θ-Al2O3 (C2/m, #12), defect pair of Mg on the Al site and Hf on the Al site, charge +1, spin 1/2, on the Al site with 6 O at a mean 1.93 Å and the Al site with 6 O at a mean 1.93 Å, about C1 symmetry, nucleus: Al with 6 O at 1.87 to 1.96 Å, 1.96 Å from the atom with the most spin
functional: r2SCAN on HSE06 geometries
remark: HSE06, which gave the structure, may spread the hole too far
quadrupole coupling eQVzz/h of ²⁷Al: 2.95 MHz
net spin on the atom (in its Voronoi cell): -0.006 electrons

wurtzite AlN, defect pair of a N self-interstitial and Zr on the Al site, charge -1, spin 1/2, about C1 symmetry, nucleus: Al with 5 N at 1.93 to 2.01 Å, 3.76 Å from the atom with the most spin
functional: DD-PBE0 on HSE06 geometries
remark: this charge is never the stable one
quadrupole coupling eQVzz/h of ²⁷Al: 2.09 MHz
net spin on the atom (in its Voronoi cell): 0.017 electrons

ZrHfO4 (Pc, #7), defect pair of Ta on the Hf site and Al on the Zr site, polar orthorhombic phase, Hf and Zr in alternate (001) planes, charge +1, spin 1/2, about C1 symmetry, nucleus: Al with 6 O at 1.92 to 1.98 Å, part of the defect, 1.96 Å from the atom with the most spin
functional: DD-PBE0 on HSE06 geometries
remark: a lower, rearranged state exists
quadrupole coupling eQVzz/h of ²⁷Al: 3.19 MHz
net spin on the atom (in its Voronoi cell): -0.008 electrons